cubic In-W compound InW3 in Fm-3m
functional: PBEsol
remark: doubtful: it includes the strain energy of another functional's geometry
energy of mixing from W and In in the Im-3m structure: 573.9 meV/atom